Computed values

PET-OMat-S (machine-learned potential) gives tetragonal SrPd2Ge2 (I4/mmm) a formation energy of -0.7 eV per atom.
PBEsol+DMFT predicts that a neutral Sc vacancy defect (v_Sc) in tetragonal ScRu2P2 (I4/mmm) (calculated in a cell of 25 atoms) has a largest lasting moment of a d shell in the paramagnet of 0.060 μB and a largest instantaneous moment of a d shell of 1.437 μB.
mTASK predicts that orthorhombic Rb3TaSe3Te (Cmc21) has a hole mass (harmonic mean over directions) of 1.769 m_e.
r²SCAN+D3(BJ) predicts that a neutral Sn-on-S antisite defect (Sn_S) (site 1 of 2) in trigonal ordered SnS0.5Se1.5 (P3m1) (vs. pure elements, 36 atoms/cell) has a formation energy of 2.0 eV.
GGA-PBEsol gives a Co dopant on a Ru site (Co_Ru) in hexagonal Mg2RuGa (P63/mmc) (1 in every 8 substituted) a substitution energy of 0.3 eV.
EAM (force field) gives trigonal CoPdNi (P3m1) a bulk modulus of 156 GPa.
HSEsol gives a sheet of ZrTeHI (remark: doubtful) an ionization potential of 4.9 eV.
OFR2 gives a neutral In vacancy defect (v_In) in monoclinic ScInGaN3 (Cc) (calculated in a cell of 36 atoms) a net spin moment of the cell of 3 μB and a largest spin moment on one atom of 0.566 μB.
GGA-PBEsol predicts that the (10-11) face of rhombohedral IrCo (R-3m) (d_slab = 9.1 Å) has a mean distance to the nearest neighbour of 2.464 Å, a distance between the film's outermost nuclei of 8.330 Å and a shortest distance between two atoms of 2.393 Å.
r²SCAN predicts that a Cl dopant on a F site (Cl_F) in cubic Cs4HF3 (Pm-3m) (1 in every 12 substituted) has a lattice constant a of 6.151 Å, a mean distance from the doped site to its 6 nearest neighbours of 3.295 Å and a change in volume per atom of 4.252 %.
r²SCAN predicts that the (10-10) face of hexagonal Hf6ZnSn2 (P-62m) (d_slab = 6.6 Å) has a work function of 4.0 eV.
HSE gives a Sb dopant on an As site (Sb_As) in orthorhombic In3AsSSe2 (Pmn21) (1 in every 4 substituted) a calculated widest gap near the Fermi level of 1.023 eV and a calculated gap between filled and empty levels of 1.023 eV.